Calculated properties

r²SCAN predicts that PdPtGeSi (Pm) (using the NiPtGeSi cell parameters) has a calculated energy band gap of 0.00 eV.